{"compound": "Cu1 H2 Zr2", "space_group": "I4/mmm, tetragonal", "method": "revTPSS", "remark": "doubtful: it includes the strain energy of another functional's geometry", "formation energy from the elements [eV/atom]": -0.39}
{"compound": "Hf1 K2 Se4 Sn1", "space_group": "P2/m, monoclinic", "system": "+3.38% shear deformation between [100] and [010]", "method": "PET-MAD-S 1.6 (machine-learned potential)", "remark": "without LO-TO splitting", "highest optical phonon frequency at Γ [cm⁻¹]": 190}
{"compound": "C4 Hf3 Nb1 Ta4", "space_group": "P1, triclinic", "method": "DFT-r2SCAN", "N(E) within ~0.4 eV of EF [states/eV per atom]": 0.471, "Hill shear modulus [GPa]": 109.3, "E_VRH [GPa]": 280.0, "frequency of the highest optical mode at Γ in the computed cell [cm⁻¹]": 666.4, "ΔH_mix relative to TaNbC (C2/m) and TaHfC (C2/m) [meV/atom]": 0.850, "ν_VRH": 0.281}
{"compound": "Ba3 Lu2 S6", "space_group": "I4/mmm, tetragonal", "method": "vdW-DF2", "volume per atom [A^3/atom]": 31.6}
{"compound": "GaAlN2", "space_group": "I-42d", "system": "+2.4% biaxial strain in the (100) plane", "method": "DFT-PBEsol", "volume per atom [A^3/atom]": 11.1}
{"compound": "Ag4 I5 Na1", "space_group": "I4/mmm, tetragonal", "method": "GFN1-xTB (tight binding)", "C13 [GPa]": 32.51, "C33 [GPa]": 90.75, "C44 [GPa]": 11.39, "ν_VRH": 0.353, "isotropic aggregate VP [km/s]": 3.418, "transverse wave speed cT in a polycrystalline solid [km/s]": 1.628}
{"compound": "LaAu2Zn2", "space_group": "I4/mmm", "system": "+1.5% uniaxial strain along [001], other dimensions held", "method": "DFT-PBEsol", "lowest zone-centre optic mode frequency (negative when imaginary) [cm⁻¹]": 56.96}
{"compound": "MgHg6Te7", "space_group": "R3m", "system": "-1.6% uniaxial strain along [0001]", "method": "DFT-r2SCAN", "volume per atom [A^3/atom]": 35.0}
{"compound": "Al1 Cr5", "space_group": "P4/mmm, tetragonal", "method": "EV93", "remark": "doubtful", "computed band gap [eV]": 0.00}
{"compound": "Cd2Hg2SeS2Te", "space_group": "Pm", "system": "-1% uniaxial strain along [010]", "method": "SevenNet-l3i5 (machine-learned potential)", "strain energy Es [meV/atom]": 0.319, "longitudinal stress in uniaxial tension (+) or compression (−) [GPa]": -0.343}
{"compound": "Li3YSc2S3Te3", "space_group": "P31m", "system": "-1.6% biaxial strain in the (10-10) plane", "method": "DFT-HSE06", "lowest zone-centre optic mode frequency (negative when imaginary) [cm⁻¹]": 64.72}
{"compound": "Al1 B3 N4", "space_group": "P4̄3m, cubic", "system": "P = 4 GPa", "method": "DFT-PBEsol", "computed band gap [eV]": 3.43}
{"compound": "As1 Pt5 Si1", "space_group": "P4/mmm, tetragonal", "method": "DFT-PBEsol", "N(E) within ~0.2 eV of EF [states/eV per atom]": 0.560}
{"compound": "Hf5 Se12 Sn1", "space_group": "F222, orthorhombic", "method": "DFT-r2SCAN", "reciprocal of the direction-averaged inverse hole effective mass [m₀]": 0.572, "Hill shear modulus [GPa]": 24.53, "E_VRH [GPa]": 61.97, "frequency of the highest optical mode at Γ in the computed cell [cm⁻¹]": 241.9, "ν_VRH": 0.263, "isotropic aggregate VP [km/s]": 3.332}
{"compound": "Co1 Ir1 O6 Sc1", "space_group": "P312, trigonal", "system": "constrained to the LaIrCoO₆ lattice", "method": "DFT-HSE06", "remark": "doubtful", "computed band gap [eV]": 1.35}
{"compound": "mercury selenogallate (HgGa₂Se₄)", "space_group": "P4̄2m, tetragonal", "method": "DFT (LDA)", "lowest zone-centre optic mode frequency (negative when imaginary) [cm⁻¹]": 46.56}
{"compound": "Ag1 Pt1 Ti6", "space_group": "Pm3̄, cubic", "method": "HSE12s+SOC", "remark": "doubtful: the average over energy may be far from the value at the Fermi level itself, and can even change the other way", "N(E) within ~0.2 eV of EF [states/eV per atom]": 0.763}
{"compound": "In1 Sc8", "space_group": "I4/mmm, tetragonal", "method": "DFT-HSE06", "volume per atom [A^3/atom]": 24.5}
{"compound": "Ni2 Rh1 Ta1", "space_group": "P4/mmm, tetragonal", "method": "SevenNet-l3i5 (machine-learned potential)", "bulk modulus B [GPa]": 238}
{"compound": "CaPbTe2", "space_group": "R-3m", "method": "DFT-PBEsol", "remark": "without LO-TO splitting", "highest optical phonon frequency at Γ [cm⁻¹]": 176}
{"compound": "PtNi5", "space_group": "Cmmm", "system": "on the lattice of CoNi5", "method": "DFT (LDA)", "N(E) within ~0.2 eV of EF [states/eV per atom]": 1.655, "spin polarization P close to the Fermi level [%]": -60.02, "largest single-site spin moment (m_max) [μ_B]": 0.597}
{"compound": "Ga6N2P2BiSb", "space_group": "P1", "method": "PET-OMat-S (machine-learned potential)", "formation energy from the elements [eV/atom]": -0.10}
{"compound": "Al1 C2", "space_group": "P6/mmm, hexagonal", "system": "constrained to the AlB₂ lattice", "method": "PET-OMat-S (machine-learned potential)", "lowest zone-centre optic mode frequency (negative when imaginary) [cm⁻¹]": -812.8}
{"compound": "Pt3Ni2Cu", "space_group": "P4/mmm", "method": "DFT-PBEsol", "bulk modulus B [GPa]": 243}